First-principles data

HSE06+D3 predicts that trigonal AlGa3Se2S2 [P3m1] ([1-100] axis strained uniaxially by +1.2%) has a lattice constant a of 3.696 Å, a lattice constant c of 16.19 Å, a density of 4.003 g/cm³, a mean distance to the nearest neighbour of 2.390 Å, a shortest distance from Al to its first shell of neighbours of 2.333 Å and a longest distance from Al to its first shell of neighbours of 2.497 Å.

DFT-r2SCAN gives hcp elemental cadmium (remark: doubtful: the k-mesh, or the interpolation on it, may be too coarse) a lattice constant a of 2.982 Å, a lattice constant c of 5.693 Å, a density of 8.515 g/cm³, a mean distance to the nearest neighbour of 2.982 Å, a shortest distance from Cd to its first shell of neighbours of 2.982 Å and a longest distance from Cd to its first shell of neighbours of 3.327 Å. Experiment gives it a = 2.979, c = 5.618 Å (HCP) and a density of 8.65 g/cm³ (distorted hexagonal).

r2SCAN+D3(BJ) gives trigonal Pt5SSe8Te [P3m1] (biaxially strained by +0.75% in the (0001) plane) a lattice constant a of 3.773 Å, a lattice constant c of 25.54 Å, a density of 9.321 g/cm³, a mean distance to the nearest neighbour of 2.523 Å, a shortest distance from Pt to its first shell of neighbours of 2.457 Å and a longest distance from Pt to its first shell of neighbours of 2.620 Å.

DFT-r2SCAN gives rhombohedral tetraaluminium tricarbide a lattice constant a of 3.334 Å, a lattice constant c of 24.92 Å, a density of 2.988 g/cm³ and a mean distance to the nearest neighbour of 1.961 Å. When Al4C3 (R-3m) is measured, a = 3.33, c = 24.89 Å (X-ray diffraction) and the density is 2.99 g/cm³ (specific gravity).

DFT-r2SCAN gives monoclinic ordered MnSe0.5Te0.5 [Cm] a lattice constant a of 7.384 Å, a lattice constant b of 4.310 Å, a lattice constant c of 7.040 Å, a density of 4.691 g/cm³, a mean distance to the nearest neighbour of 2.577 Å and a β of the conventional cell of 90.62 °.

DFT-r2SCAN gives rhombohedral W2NiLa2Sr2O12 [R-3m] a lattice constant a of 5.567 Å, a lattice constant c of 26.77 Å, a density of 7.427 g/cm³, a mean distance to the nearest neighbour of 2.069 Å, a shortest distance from O to its first shell of neighbours of 1.852 Å and a longest distance from O to its first shell of neighbours of 2.007 Å.

DFT-PBEsol gives monoclinic AsSbSeTe2 [C2] (at 3 GPa) a lattice constant a of 10.02 Å, a lattice constant b of 7.498 Å, a lattice constant c of 7.134 Å, a density of 6.868 g/cm³, a mean distance to the nearest neighbour of 2.633 Å and a shortest distance from Se to its first shell of neighbours of 2.443 Å.

DFT-r2SCAN predicts that orthorhombic AlNiW [Cmmm] has a lattice constant a of 4.053 Å, a lattice constant b of 9.857 Å, a lattice constant c of 4.056 Å, a density of 11.05 g/cm³ and a mean distance to the nearest neighbour of 2.530 Å.

DFT-PBEsol gives tetragonal Pt3Cr [I4/mmm] (ferromagnetic (001) planes stacked antiferromagnetically) a lattice constant a of 3.849 Å, a lattice constant c of 15.54 Å, a density of 18.39 g/cm³ and a mean distance to the nearest neighbour of 2.706 Å.

DFT-PBEsol predicts that Zn2SeTe [P-4m2] has a lattice constant a of 4.147 Å, a lattice constant c of 5.842 Å, a density of 5.576 g/cm³ and a mean distance to the nearest neighbour of 2.507 Å.

DFT-HSE06 predicts that tetragonal Al2ScGaN4 [I-4m2] has a lattice constant a of 4.259 Å, a lattice constant c of 8.285 Å, a density of 4.965 g/cm³ and a mean distance to the nearest neighbour of 2.020 Å.

HSE06+D3 gives Al6Se5S [P3m1] (-3% biaxial strain in the (0001) plane) a lattice constant a of 3.592 Å, a lattice constant c of 25.35 Å, a density of 3.451 g/cm³, a mean distance to the nearest neighbour of 2.387 Å, a shortest distance from Se to its first shell of neighbours of 2.401 Å and a longest distance from Se to its first shell of neighbours of 2.401 Å.

HSE06+D3 gives trigonal Ga7InSe5S3 [P3m1] (at 1.5 GPa) a lattice constant a of 3.699 Å, a lattice constant c of 31.30 Å, a density of 4.897 g/cm³, a mean distance to the nearest neighbour of 2.421 Å, a shortest distance from S to its first shell of neighbours of 2.360 Å and a longest distance from S to its first shell of neighbours of 2.473 Å.

DFT-PBEsol predicts that tetragonal Fe4Pd3Pt [I4/mmm] (FM state) has a lattice constant a of 3.777 Å, a lattice constant c of 14.83 Å, a density of 11.58 g/cm³ and a mean distance to the nearest neighbour of 2.643 Å.

DFT-r2SCAN predicts that tetragonal Al2Mg6Sr [P4/mmm] has a lattice constant a of 4.611 Å, a lattice constant c of 10.26 Å, a density of 2.188 g/cm³, a mean distance to the nearest neighbour of 2.933 Å, a shortest distance from Sr to its first shell of neighbours of 3.511 Å and a longest distance from Sr to its first shell of neighbours of 3.744 Å.

DFT-r2SCAN predicts that tetragonal ordered Ge0.875Si0.125 [P-4m2] has a lattice constant a of 3.992 Å, a lattice constant c of 11.24 Å, a density of 4.973 g/cm³, a mean distance to the nearest neighbour of 2.436 Å, a shortest distance from Si to its first shell of neighbours of 2.414 Å and a longest distance from Si to its first shell of neighbours of 2.414 Å.